Task: estimate the r2SCAN ΔSCF on r2SCAN+rVV10 geometries result for an Al atom (bonded to 3 N, and to 3 O of the surface) of intact adsorbed Al(NMe2)3 on clean α-Al2O3(0001) slab (at a coverage of 0.73/nm²) (remark: its lab check passed, but had no case like this; partly dissociated, with a bond stretched by over 18%).
Answer: XPS chemical shift of Al 2p3/2 from the substrate component 1.11 eV, Al 2p3/2 BE shift from the substrate line (initial-state part only) 1.28 eV and ΔBE_final(Al 2p3/2) vs. substrate peak -0.17 eV

Task: estimate the r2SCAN+rVV10 result for one Ne atom in Al3O3N in non-crystalline form (at one cell's bottleneck, in a ring of 5 Al, 1 N and 4 O atoms, centred 1.61 Å from the nearest atom of the undisturbed glass, closest contact Ne to O 2.12 Å, at the transition state) (remark: a learned potential made the glass).
Answer: Ne Bader charge -0.08 e, largest shift in position of a host atom 0.69 Å and glass strain energy 1.24 eV

Task: estimate the harmonic transition-state theory on RPBE//rev-vdW-DF2 result for the surface reaction cyclo[CH2CH2CH2CH2CH](ads) → cyclo[CH2CH2CH2CHCH](ads) + H(ads) on RuAl(110) with mixed Al/Ru termination.
Answer: log10 k_fwd (s⁻¹) at 200 °C 12.8, log10 k_fwd (s⁻¹) at 300 °C 12.9, log10 k_fwd (s⁻¹) at 400 °C 13.0 and log10 of the reverse rate constant in s⁻¹ at 300 °C, per site at unit coverages 8.4

Task: estimate the B3LYP-D4/C-PCM result for the fourth transition state in the aqueous cleavage of the Si-O bond of Si(OH)2-O in the ring Si(OH)2O(SiH2O)3 (a cluster model of SiO2) by HF with HCl (3 further explicit waters, etchant at 1 mol/L, its parts already together, associative path; at this point: Si-O breaks).
Answer: d(Si–O) for the bond to the leaving group 2.181 Å and modulus of the imaginary frequency ωi 93 cm⁻¹

Q: What does HSE06 ΔSCF on r2SCAN geometries give for a defect pair of a missing silicon atom and fluorine in an interstitial position in 4H-silicon carbide (4H polytype, charge -3, on the Si site with 4 C at 1.88 to 1.89 Å, atom: F with 1 C at 1.42 Å, part of the defect) (remark: such values missed their lab check, which had only other elements)?
A: The F 1s core-level binding energy shift relative to substitutional F on the C site in charge state +1 is -4.08 eV.

Task: estimate the r2SCAN ΔSCF result for a Ga atom (neighbours O at 1.87, 1.90, 1.96 and 1.98 Å; H at 1.61 Å; nearest metal Ga at 2.75 Å; 1.61 Å from the defect) at an O vacancy with two H 3.9 and 4.1 Å away (charge 0; as two H on metals; the missing O was bonded to 3 Ga; the metals nearest to the vacant site are Ga at 2.1 Å, Ga at 2.1 Å, Ga at 2.8 Å, Ga at 2.9 Å and Ga at 2.9 Å) in indium gallium oxide (amorphous, 1 In per 5 Ga) (remark: not checked against measurements; a learned potential made the glass; includes a lasting rearrangement of the glass).
Answer: core-electron binding energy shift ΔCEBE of Ga 2p from the Ga mean in the defect-free film -0.65 eV

Q: What does r2SCAN on HSE06 geometries give for a defect pair of a substitutional germanium atom and a substitutional tellurium atom in c-silicon (charge +1, spin 1/2, about C3v symmetry, nucleus: Si with 4 Si at 2.35 to 2.36 Å, 8.17 Å from the atom with the most spin, mean of 6 alike) (remark: probably depends on the cell's size; sensitive to the k-mesh; the isotropic part lacks core polarization)?
A: The isotropic ²⁹Si hyperfine parameter A_iso is -16.3 MHz and the ²⁹Si anisotropic hyperfine parameter b (with A∥ = a + 2b) is -0.26 MHz.

Task: estimate the GGA-PBEsol result for tin solute at the Σ7 CSL symmetric tilt boundary (321)[-111] in fcc iridium (solute concentration at the boundary of 1 atom/0.83 nm²) (remark: the same calculation in r2SCAN missed its lab check).
Answer: solute binding energy at the most stable site relative to a substitutional site in bulk Ir, negative if bound -0.87 eV